First-principles data

monoclinic HfO2 (space group P21/c), Lu on Hf's site next to Nb on Hf's site, charge 0 by r²SCAN (remark: such values missed their lab check) → initial-state ΔBE(O 1s) vs. defect-free crystal (single atom at r = 0.6 Å from defect center) 0.45 eV, initial-state O 1s ΔBE referenced to the defect-free host (1 atom, distance to defect center 2.4 Å, algebraic minimum over 2 nonequivalent sites at that distance) -0.28 eV, O 1s BE shift vs. defect-free bulk in the initial-state approximation (single atom 2.4 Å from the defect centre, higher-valued of 2 environments at this distance) 0.33 eV, initial-state ΔBE(O 1s) vs. defect-free crystal (single atom at r = 2.5 Å from defect center) -0.29 eV, initial-state ΔBE(O 1s) vs. defect-free crystal (single atom at r = 2.8 Å from defect center) 0.70 eV, initial-state O 1s ΔBE referenced to the defect-free host (1 atom, distance to defect center 2.9 Å, algebraic minimum over 2 nonequivalent sites at that distance) -0.10 eV